Calculated properties

amorphous In-Ga mixed oxide with a molar In-to-Ga ratio of 2:1, In atom (bonded to 6 O; 2.67 Å from the defect) at interstitial H (charge -1; as a hydroxyl; nearest metals Ga at 2.6 Å, In at 2.7 Å, In at 2.7 Å, In at 2.8 Å and Ga at 3.0 Å); LAK on r2SCAN geometries (remark: such values missed their lab check, which had only other elements; a learned potential made the glass; it may ionize in a larger cell; metals trap two of the electrons, and in HSE06 such forms are almost never as stable as charge +1); C_Q(¹¹⁵In): -191 MHz
interphase-boundary diffusion of Ni along coincidence-matched Rh(111)/β-Si3N4(0001), 25:3 surface unit cells, twist angle 30°, in-plane strain in Si3N4 of 2% and 2%; DFT-PBEsol (remark: the same calculation in r2SCAN missed its lab check; an idealized interface); migration barrier of the Ni_Rh–V_Rh complex in the [-101] direction: 2.18 eV; migration barrier of the Ni_Rh–V_Rh complex in the [1-21] direction: 2.18 eV; migration activation energy Em of interstitial(cy) Ni parallel to [-101]: 2.21 eV; migration activation energy Em of interstitial(cy) Ni parallel to [1-21]: 2.21 eV